Calculated properties

| Formula | Case | Method | Remark | Result |
|---|---|---|---|---|
| SiCl3* → SiCl2* + Cl* on Si-terminated TiSi(210) (b < c < a) | - | harmonic transition-state theory on rev-vdW-DF2 | this method missed its lab check on barriers | log10 of the forward rate constant in s⁻¹ at 200 °C 11.6; log10 of the forward rate constant in s⁻¹ at 300 °C 11.8; log10 of the forward rate constant in s⁻¹ at 400 °C 12.0; log10 of the reverse rate coefficient in s⁻¹ per surface site at 300 °C, for unit coverages of the reacting species 10.2 |
| *CH3I → *CH3 + *I over Mo(111) | - | harmonic transition-state theory on r²SCAN+rVV10//rev-vdW-DF2 | the same calculation in rev-vdW-DF2 missed its lab check on barriers | log10 of the forward rate constant in s⁻¹ at 200 °C 11.8; log10 of the forward rate constant in s⁻¹ at 300 °C 11.9; log10 of the forward rate constant in s⁻¹ at 400 °C 11.9; log10 of the reverse rate coefficient in s⁻¹ per surface site at 300 °C, for unit coverages of the reacting species -8.8; log₁₀ of the surface reaction probability per collision from the gas phase at 300 °C 0.0 |
| the reaction Ru(CH3C(O)CHC(CH2)O)(acac)2* → Ru(acac)2* + CH3C(O)CHC(CH2)O* on Ru(10-15) | acac: acetylacetonate | harmonic transition-state theory on RPBE//rev-vdW-DF2 | - | log10 of the forward rate constant in s⁻¹ at 200 °C 10.5; log10 of the forward rate constant in s⁻¹ at 300 °C 11.1; log10 of the forward rate constant in s⁻¹ at 400 °C 11.6; log10 of the reverse rate coefficient in s⁻¹ per surface site at 300 °C, for unit coverages of the reacting species -1.7 |
| Al(CH3CH(CH2)CH3)3Cl* + ScCl2* → Al(CH3CH(CH2)CH3)2Cl* + Sc(CH3CH(CH2)CH3)Cl2* on the Al/Sc-terminated Al3Sc(111) surface | - | harmonic transition-state theory on rev-vdW-DF2 | this method missed its lab check on barriers; the saddle is only one stage's, and another may be higher; DFT didn't follow the whole path | log10 of the forward rate constant in site⁻¹ s⁻¹ at 200 °C and unit coverages 9.0; log10 of the forward rate constant in site⁻¹ s⁻¹ at 300 °C and unit coverages 9.7; log10 of the forward rate constant in site⁻¹ s⁻¹ at 400 °C and unit coverages 10.2; log10 of the reverse rate coefficient in s⁻¹ per surface site at 300 °C, for unit coverages of the reacting species 1.6 |
| decomposition of CH2NH2* into CHNH2* and H* over Si/Ti-terminated TiSi2(131) in the C54 phase (lattice constants ordered a < b < c) | - | harmonic transition-state theory on rev-vdW-DF2 | this method missed its lab check on barriers | log10 of the forward rate constant in s⁻¹ at 200 °C 5.4; log10 of the forward rate constant in s⁻¹ at 300 °C 6.7; log10 of the forward rate constant in s⁻¹ at 400 °C 7.6; log10 of the reverse rate coefficient in s⁻¹ per surface site at 300 °C, for unit coverages of the reacting species 6.4 |
| surface reaction NH3* + F* → NH2* + HF* on the Si-terminated CoSi2(111) surface | - | harmonic transition-state theory on r²SCAN+rVV10//rev-vdW-DF2 | the same calculation in rev-vdW-DF2 missed its lab check on barriers; a lower minimum lies just before the saddle | log10 of the forward rate constant in site⁻¹ s⁻¹ at 200 °C and unit coverages -0.9; log10 of the forward rate constant in site⁻¹ s⁻¹ at 300 °C and unit coverages 1.5; log10 of the forward rate constant in site⁻¹ s⁻¹ at 400 °C and unit coverages 3.2 |
| CHOH_ad → HCO_ad + H_ad on δ-Ni2Si (100) (Ni-terminated, axes b < a < c) | - | harmonic transition-state theory on r²SCAN+rVV10//rev-vdW-DF2 | the same calculation in rev-vdW-DF2 missed its lab check on barriers | log10 of the forward rate constant in s⁻¹ at 200 °C 8.3; log10 of the forward rate constant in s⁻¹ at 300 °C 9.2; log10 of the forward rate constant in s⁻¹ at 400 °C 9.8; log10 of the reverse rate coefficient in s⁻¹ per surface site at 300 °C, for unit coverages of the reacting species 3.0 |
| *CH2CHCHC → *CHCHCHC + *H on the Al/Ni-terminated NiAl(110) facet | - | harmonic transition-state theory on optB88-vdW//rev-vdW-DF2 | the same calculation in rev-vdW-DF2 missed its lab check on barriers | log10 of the forward rate constant in s⁻¹ at 200 °C 6.8; log10 of the forward rate constant in s⁻¹ at 300 °C 7.7; log10 of the forward rate constant in s⁻¹ at 400 °C 8.3; log10 of the reverse rate coefficient in s⁻¹ per surface site at 300 °C, for unit coverages of the reacting species 8.3 |
| reaction Ti(N(CH3)2)2(NH)Cl* → Ti(N(CH3)2)2(HCl)N* on N/Ti-terminated TiN(100) | - | harmonic transition-state theory on r²SCAN+rVV10//rev-vdW-DF2 | the same calculation in rev-vdW-DF2 missed its lab check on barriers; probably too high; no saddle, and the path may rise further | log10 of the forward rate constant in s⁻¹ at 200 °C -42.6; log10 of the forward rate constant in s⁻¹ at 300 °C -32.4; log10 of the forward rate constant in s⁻¹ at 400 °C -25.1 |
| surface decomposition of CHOH* to HCO* + H* on the Al termination of θ-CuAl2(001) | - | harmonic transition-state theory on rev-vdW-DF2 | this method missed its lab check on barriers | log10 of the forward rate constant in s⁻¹ at 200 °C 6.7; log10 of the forward rate constant in s⁻¹ at 300 °C 7.8; log10 of the forward rate constant in s⁻¹ at 400 °C 8.6; log10 of the reverse rate coefficient in s⁻¹ per surface site at 300 °C, for unit coverages of the reacting species 2.6 |
| surface reaction N(CH3)2(ads) + HCOOH(ads) → HN(CH3)2(ads) + HCOO(ads) on W(110) | - | harmonic transition-state theory on optB88-vdW//rev-vdW-DF2 | the same calculation in rev-vdW-DF2 missed its lab check on barriers | log10 of the forward rate constant in site⁻¹ s⁻¹ at 200 °C and unit coverages 8.0; log10 of the forward rate constant in site⁻¹ s⁻¹ at 300 °C and unit coverages 8.8; log10 of the forward rate constant in site⁻¹ s⁻¹ at 400 °C and unit coverages 9.4; log10 of the reverse rate coefficient in s⁻¹ per surface site at 300 °C, for unit coverages of the reacting species 5.7 |
| surface reaction CCHCHCHC(a) → CHCHC(a) + CHC(a) over Al-terminated TiAl(110) (γ phase) | - | harmonic transition-state theory on rev-vdW-DF2 | this method missed its lab check on barriers; a much lower path may exist | log10 of the forward rate constant in s⁻¹ at 200 °C -2.6; log10 of the forward rate constant in s⁻¹ at 300 °C 0.0; log10 of the forward rate constant in s⁻¹ at 400 °C 1.8; log10 of the reverse rate coefficient in s⁻¹ per surface site at 300 °C, for unit coverages of the reacting species 3.7 |